Simulation summary

Compound, Space group, Functional, Remark, Formation energy [eV per atom]
AlLaZn, Pnma, r²SCAN, -, -0.48
Br3ClMgRb2, Immm, PBEsol, -, -1.85
Mg6S5Se, Pm, r2SCAN+rVV10, doubtful: it includes the strain energy of another functional's geometry, -1.65
Mo3PtSe4Te4, R3m, PET-MAD-S 1.6 (machine-learned potential), -, -0.48